DFT results

compound, symmetry, theory, ρ [g/cm3], energy above the lowest-energy combination of other phases [meV per atom], atomisation energy per atom [eV atom⁻¹]
rhombohedral ScGa(BO3)2, "R-3, No. 148", r2SCAN, 4.15, -1, 6.41